gaseous Ru(NMe2), name: (dimethylamido)ruthenium
functional: ωB97M-V//ωB97X-D3(BJ)
spin multiplicity of the lowest electronic state: 4

Si (silicon) [Fd$\bar{3}$m, no. 227], tensile loading in the [100] direction, uniaxial stress state
functional: GGA-PBEsol
true stress at 1% elongation: 1.22 GPa
true stress at 2.5% elongation: 3.12 GPa
true stress at 5% elongation: 6.39 GPa
true stress at 7.5% elongation: 9.74 GPa
true stress at 10% elongation: 13.1 GPa
true stress at 12.5% elongation: 16.3 GPa

process CrOBr(g) + e⁻ → CrO(g) + Br⁺(g) + 2e⁻
functional: B2GP-PLYP-D3(BJ)//ωB97X-D3(BJ)
remark: not checked against measurements; spin-contaminated
thermodynamic threshold energy at 0 K: 15.49 eV

SiClF$_3$ on Si-terminated NiSi$_2$(111)
functional: detailed balance with unit sticking on optB88-vdW//rev-vdW-DF2
remark: the same calculation in rev-vdW-DF2 missed its lab check on binding energies
log10 of the thermal desorption rate constant k$_{des}$ in s⁻¹ at 200 °C: 12.6
log10 of the thermal desorption rate constant k$_{des}$ in s⁻¹ at 300 °C: 13.0
log10 of the thermal desorption rate constant k$_{des}$ in s⁻¹ at 400 °C: 13.3

step in which adsorbed MoO(OH)Cl$_2$ and adsorbed H react to give adsorbed MoOCl$_2$ and adsorbed H$_2$O on Mo(321)
functional: rev-vdW-DF2
remark: this method missed its lab check; only an estimate, as no saddle converged; further bonds break past the saddle
E$_a$ relative to separately adsorbed reactants: 1.87 eV

wurtzite Al0.67Sc0.33N with B on 12.5% of the cation sites, stress-free, one quasi-random Al26Sc16B6N48 cell, single domain
functional: HSE06
remark: the same calculation in r2SCAN+rVV10 missed its lab check
piezoelectric coefficient d$_{33}$: 24.4 pm/V
piezoelectric coefficient d$_{31}$: -8.4 pm/V
piezoelectric coefficient d$_{15}$: -2.4 pm/V
substrate-clamped piezoelectric response d33,f along c: 12.89 pm/V

InGaZnO$_4$ (IGZO) [P2/m, no. 10], Fe$_{Ga}$ center, Ga and Zn ordered in rows, charge 0, spin 5/2, about Cs symmetry, nucleus: Ga with 5 O at 1.87 to 2.17 Å, 3.31 Å from the atom with the most spin, mean of 2 alike
functional: r²SCAN on HSE06 geometries
C$_Q$(⁶⁹Ga): 10.1 MHz
∫(ρ↑ − ρ↓) dV over the atom's Voronoi cell: 0.007 electrons

the gas-phase dissociation Ir(MeCp)(C2H4)2⁻ → Ir(C2H4)2 + MeCp⁻
functional: ωB97M-V//ωB97X-D3(BJ)
remark: not checked against measurements; the ion is at best metastable
ΔE of dissociation at 0 K: 1.48 eV

gaseous HfMe3, name: trimethylhafnium
functional: ωB97M-V//ωB97X-D3(BJ)
Hf 5d AO contribution to the ionized MO (vertical ionization): 64 %
Hf 6s AO contribution to the ionized MO (vertical ionization): 26 %
vacated-MO fraction outside the free atoms' occupied AO shells (vertical ionization): 8 %
RMS radius of the orbital vacated by vertical ionization: 1.6 Å

phosphorus substituting for aluminum at the Σ3 (112)[1$\bar{1}$0] symmetric tilt grain boundary in L1_2 Al$_3$Sc, Al substitutional site, 0.4 Å off the boundary plane, 1 solute/1.64 nm²
functional: r²SCAN
remark: not checked against measurements
energy of the segregated solute minus that of the solute on a substitutional site in bulk Al$_3$Sc: -1.22 eV

gaseous InMe(OAc), name: (acetato)(methyl)indium
functional: ωB97X-D3(BJ)
ZPVE: 2.353 eV

MgO (magnesium oxide), H$_{i}$–H$_{i}$, charge +1, spin 1/2, about D2h symmetry, nucleus: Mg with 2 H at 1.91 Å and 4 O at 1.95 to 2.07 Å, 2.51 Å from the atom with the most spin, mean of 2 alike
functional: DD-PBE0 on HSE06 geometries
remark: this charge is never the stable one
²⁵Mg quadrupolar coupling constant C$_Q$: 3.64 MHz
∫(ρ↑ − ρ↓) dV over the atom's Voronoi cell: 0.022 electrons

amorphous 2:1:1 indium-gallium-zinc oxide, In atom (bonded to 6 O; to 5 O without the defect; 3.74 Å from the defect) at interstitial H (charge -1; as H on metal; nearest metals Zn at 1.7 Å, In at 1.9 Å, In at 2.6 Å, Zn at 2.7 Å and In at 3.0 Å)
functional: r²SCAN
remark: not checked against measurements; a learned potential made the glass; usually not the lowest form at this charge; without the cell's charged background, about 0.2 eV higher per unit of positive charge; with the core hole its sign may differ
initial-state contribution to the In 1s binding energy shift from the average over In atoms in the defect-free film: -0.25 eV
initial-state chemical shift of the In 1s XPS binding energy from the same atom's defect-free value: -0.39 eV

aqueous [Si(C$_2$H$_3$O$_2$)$_2$(OH)$_3$]⁻ ion, trigonal bipyramidal, singlet, ligand bound by 2 carboxyl O; ligand, in any protonation state: acetate
functional: B3LYP-D4/C-PCM with no outer waters
maximum harmonic frequency ω$_{max}$: 3818 cm^-1

wurtzite GaN co-doped with Ca (25% of cation sites) and Si (25% of cation sites), fully relaxed, single Ga$_{24}$Ca$_{12}$Si$_{12}$N$_{48}$ SQS, single domain
functional: r²SCAN
remark: not checked against measurements
elastic stiffness constant C$_{11}$: 241 GPa
elastic stiffness constant C$_{12}$: 117 GPa
elastic stiffness constant C$_{13}$: 102 GPa
elastic stiffness constant C$_{33}$: 255 GPa
elastic stiffness constant C$_{44}$: 76 GPa

gas-phase dissociation Ge(vinyl)2 → Ge(vinyl) + C2H3
functional: r²SCAN-D4//ωB97X-D3(BJ)
remark: not checked against measurements
bond strength (BDE, 0 K): 3.01 eV